Calculated properties

ZrSnS4, 2D sheet; DFT (PBEsol); valence band maximum below the vacuum level: 6.50 eV
BaPbSn2F8, sheet; PBE+D3(BJ); valence band maximum below the vacuum level: 6.02 eV
AlSbTe3, sheet; DFT (PBEsol) (remark: doubtful); valence band maximum below the vacuum level: 4.52 eV
ordered GeSe0.5Te0.5, 2D sheet; MS2; valence band maximum below the vacuum level: 4.35 eV
ordered PbS0.5Se0.5, 2D sheet, +1% biaxial strain in its plane; hybrid DFT (HSE06) (remark: doubtful); valence band maximum below the vacuum level: 4.68 eV
ordered W0.5Mo0.5S2, 2D sheet, +0.5% biaxial strain in its plane; PBE0@PBE; valence band maximum below the vacuum level: 6.39 eV
PbO, 2D sheet; DFT (PBEsol); valence band maximum below the vacuum level: 4.82 eV
SnO, 2D sheet, -1% biaxial strain in its plane; hybrid DFT (HSE06); valence band maximum below the vacuum level: 5.92 eV
NiBr2, sheet, -2% uniaxial strain in its plane, at right angles to a shortest lattice vector; DFT (PBEsol); valence band maximum below the vacuum level: 5.66 eV
ordered GaTe0.5Se0.5, 2D sheet; DFT (r2SCAN) (remark: doubtful); valence band maximum below the vacuum level: 5.80 eV
GeSb2Se4, 2D sheet; DFT (r2SCAN) (remark: doubtful); valence band maximum below the vacuum level: 4.94 eV
SnGeS2Se2, sheet, -2% uniaxial strain along a shortest lattice vector; WC; valence band maximum below the vacuum level: 5.58 eV
TaReS4, 2D sheet; r²SCAN+rVV10; valence band maximum below the vacuum level: 5.89 eV
SnHfSSe3, 2D sheet; hybrid DFT (HSE06); valence band maximum below the vacuum level: 6.54 eV
ordered GaSe0.5S0.5, 2D sheet, +1% biaxial strain in its plane; DFT (PBE); valence band maximum below the vacuum level: 5.94 eV
ordered W0.5Mo0.5O3, 2D sheet, +2% uniaxial strain in its plane, at right angles to a shortest lattice vector; HSE06@PBE (remark: doubtful); valence band maximum below the vacuum level: 10.03 eV
SnS2, 2D sheet; DFT (PBEsol); valence band maximum below the vacuum level: 6.82 eV
Bi2Sb4Te9, 2D sheet, -2% biaxial strain in its plane; HSE06@PBE; valence band maximum below the vacuum level: 5.10 eV
TiSnS4, 2D sheet; DFT (PBE); valence band maximum below the vacuum level: 6.41 eV
TiS2, 2D sheet; DFT (PBE); valence band maximum below the vacuum level: 5.78 eV
CdZnF4, sheet, +1.2% uniaxial strain along a shortest lattice vector; DFT (PBEsol); valence band maximum below the vacuum level: 8.75 eV
ordered GaSe0.25S0.75, 2D sheet, +1.6% uniaxial strain in its plane, at right angles to a shortest lattice vector, other dimensions held; DFT (LDA) (remark: doubtful); valence band maximum below the vacuum level: 6.34 eV
GeS, 2D sheet, +0.75% uniaxial strain along a shortest lattice vector; HSE06@PBE; valence band maximum below the vacuum level: 5.49 eV
Sn2PtS4Se2, 2D sheet; DFT (r2SCAN); valence band maximum below the vacuum level: 6.57 eV